We ran transition-state theory on HSE06-D3(BJ)//r²SCAN+rVV10 on the etch step (*Si)3Si(OCH3) + HF(g) → (*Si)2SiF(OCH3) + *SiH (HF breaking the Si-Si back bond) on Si(111) with a single hydrogen atom chemisorbed on each first-layer silicon atom (1.15 nm² slab model) (remark: r2SCAN+rVV10 missed its lab check on barriers) and found that its log10 of the reaction rate per free site in s⁻¹ from the gas phase at 1 Torr and 25 °C is -24.7, its log10 of the reaction rate per free site in s⁻¹ from the gas phase at 1 Torr and 250 °C is -12.9, its log10 of the reaction rate per free site in s⁻¹ from the gas phase at 1 Torr and 600 °C is -6.4, its log₁₀[k(25 °C)/s⁻¹] for reaction from the adsorbed complex is -21.4, its log₁₀[k(250 °C)/s⁻¹] for reaction from the adsorbed complex is -6.9 and its log₁₀[k(600 °C)/s⁻¹] for reaction from the adsorbed complex is 0.9.
We ran transition-state theory on r²SCAN+rVV10 on the reaction O-SiCl3* + H2O2 → O-SiCl2(OOH)* + HCl (co-reactant's ligand exchange; following O-H* + SiCl4 → O-SiCl3* + HCl; the grafted Si is bonded to one O of the surface) on α-cristobalite SiO2(101) with 4.9 single silanols per nm² (1.63 nm² cell) (remark: this method missed its lab check on barriers) and found that its log10 of the reaction rate per free site (s⁻¹) from the gas phase at 1 Torr and 100 °C is -1.5, its log10 of the reaction rate per free site (s⁻¹) from the gas phase at 1 Torr and 200 °C is -1.3, its log10 of the reaction rate per free site (s⁻¹) from the gas phase at 1 Torr and 300 °C is -1.1, its log10 of the reaction rate per free site (s⁻¹) from the gas phase at 1 Torr and 400 °C is -0.9, its log10(k_f/s⁻¹) at 100 °C starting from the adsorbed pre-reaction complex is 0.6 and its log10(k_f/s⁻¹) at 200 °C starting from the adsorbed pre-reaction complex is 2.7.
We ran transition-state theory on rev-vdW-DF2//r²SCAN+rVV10 on the reaction SbH3(g) → SbH2* + H* (dissociative adsorption; SbH2 goes to the Ge adatom and H to the Ge rest atom) at an adatom and the nearest rest atom (bare Ge and bare Ge) on clean Ge(111)-2×2 adatom surface (lateral cell area of 1.66 nm²) (remark: r2SCAN+rVV10 missed its lab check on barriers; a barrierless path may exist; a lower path may exist) and found that its log10 of the reaction rate per free site in s⁻¹ from the gas at 1 Torr and 300 °C is 1.5, its log10 of the reaction rate per free site in s⁻¹ from the gas at 1 Torr and 400 °C is 1.6, its log10 of the reaction rate per free site in s⁻¹ from the gas at 1 Torr and 500 °C is 1.7, its lg(k/s⁻¹), adsorbed state → TS, at 300 °C is 8.5, its lg(k/s⁻¹), adsorbed state → TS, at 400 °C is 8.9 and its lg(k/s⁻¹), adsorbed state → TS, at 500 °C is 9.1.